Computed values

crystal, space group, case, method, remark, result
Co (cobalt metal), No. 194, "interstitial B atom at a basal edge dislocation with b = 1/3⟨11-20⟩, Burgers vector b = 1/3⟨11-20⟩, dislocation line ∥ ⟨1-100⟩, glide plane (0001), defect spacing along the line 8.7 Å", RPBE, the same calculation in r2SCAN missed its lab check in other metals, binding energy to the dislocation (positive = attractive) 0.72 eV
reaction CuI* + Zn* → ZnI* + Cu* on Cu(111), -, -, harmonic transition-state theory on r²SCAN+rVV10//rev-vdW-DF2, "the same calculation in rev-vdW-DF2 missed its lab check on barriers; no saddle, and the path may rise further", "log10 of the forward rate constant in site⁻¹ s⁻¹ at 200 °C and unit coverages 10.0; log10 of the forward rate constant in site⁻¹ s⁻¹ at 300 °C and unit coverages 10.6; log10 of the forward rate constant in site⁻¹ s⁻¹ at 400 °C and unit coverages 11.0; lg(k_rev/s⁻¹) at 300 °C, site-normalised, unit coverages 13.1"
tetragonal rutile tin(IV) oxide, -, "N_{O}-Zn_{Sn} associate, charge +3, atom: Zn with 4 O at 1.85 to 2.13 Å, part of the defect", PBEsol ΔSCF on r²SCAN geometries, "such values missed their lab check, which had only other elements", Zn 2p core-level binding energy shift relative to substitutional Zn on the Sn site in charge state -2 2.47 eV
an isolated pair of neutral Na and Re atoms, -, "lowest electronic state found, the interaction energy over the bare nuclei's repulsion", scalar-relativistic r²SCAN, "not checked against measurements; lacks spin-orbit coupling, which matters here", screening function φ(2.6 Å) -5.86e-05
atomic O adsorbed on β-Si3N4(0001) with 6.0 Cl and 6.0 NH per nm², -, "coverage 0.67 per nm², reacted: OCl (with Cl from the surface, on Si)", HSE06-D3//r²SCAN+rVV10, not checked against measurements; other products may be lower, reactive adsorption energy relative to the gas-phase molecule (negative = exothermic) -2.59 eV
Co/Si-terminated CoSi₂(110) with an adlayer of P atoms, -, lateral cell area: 1.21 nm², r²SCAN+rVV10//rev-vdW-DF2, not checked against measurements, "average formation energy per adsorbate at a coverage of 0.8 nm⁻², relative to gas-phase PH₃ and H₂ -1.25 eV; average formation energy per adsorbate at a coverage of 2.5 nm⁻², relative to gas-phase PH₃ and H₂ -1.15 eV; average formation energy per adsorbate at a coverage of 4.9 nm⁻², relative to gas-phase PH₃ and H₂ -0.97 eV; average formation energy per adsorbate at a coverage of 9.9 nm⁻², relative to gas-phase PH₃ and H₂ -0.88 eV; average formation energy per adsorbate at a coverage of 12.4 nm⁻², relative to gas-phase PH₃ and H₂ -0.76 eV; average formation energy per adsorbate at a coverage of 14.8 nm⁻², relative to gas-phase PH₃ and H₂ -0.58 eV"
low-density non-crystalline InGaZnO₄ (mass density 4.75 g/cm³), -, "O atom (bonded to 1 In, 1 Ga and 1 Zn; 3.60 Å from the defect) at an O vacancy holding one H (charge +1; as H on metal; the missing O was bonded to 2 In and 1 Zn; nearest metals In at 2.1 Å, Zn at 2.5 Å, In at 2.6 Å, Zn at 2.9 Å and Zn at 3.7 Å)", r2SCAN, such values missed their lab check; a learned potential made the glass, ¹⁷O QCC (C_Q) 5.84 MHz; η (EFG) 0.24
NO adsorbed on bare α-quartz SiO₂(0001) with siloxane-bridge termination, -, "intact molecule, surface coverage 0.70 nm^-2", r²SCAN+rVV10, not checked against measurements, "adsorption energy, defined as E(adsorbate/surface) − E(surface) − E(free adsorbate) -0.14 eV"
alpha-aluminum(III) oxide, -, "Ge_{Al}-v_{Al} associate, charge 0, spin 1, about C1 symmetry, nucleus: Ge with 6 O at 1.84 to 1.95 Å, part of the defect, 3.81 Å from the atom with the most spin", r²SCAN on HSE06 geometries, the ground state is unsure, ⁷³Ge quadrupolar coupling constant -7.26 MHz; net spin within the atom's Voronoi cell 0.000 electrons
β-gallium sesquioxide, No. 12, "Sᵢ defect, in the lowest-energy configuration along its migration path", r2SCAN, a rival form or path lies close; not checked against measurements, "lowest principal value of the force dipole tensor at defect charge q = 0 (positive when it dilates the crystal) 19.1 eV; second-largest principal component of the elastic dipole tensor for charge state 0 (positive if the defect expands the lattice) 21.4 eV; elastic dipole tensor, max. principal value (q = 0, > 0 for expansion) 29.8 eV"
gaseous WSF4, -, name: tetrafluorosulfidotungsten, ωB97M-V without VV10//ωB97X-D3(BJ), -, dipole moment 1.11 D
wurtzite gallium mononitride, -, "F_{N} defect, charge +2, atom: N with 4 Ga at 1.89 to 1.97 Å, 3.2 Å from the defect", HSE06 ΔSCF on r²SCAN geometries, such values missed their lab check, change in nitrogen 1s binding energy from its perfect-crystal value 0.98 eV